## ZrC (Fm-3m), F migration by the interstitial mechanism, at rest F takes a site of C and pushes that atom out, at the highest saddle for diffusion in three dimensions, F next to 1 C
r²SCAN results
shortest fluorine-carbon distance: 1.52 Å
shortest distance from F to any C site of the undistorted host lattice: 1.08 Å
F jump distance: 1.44 Å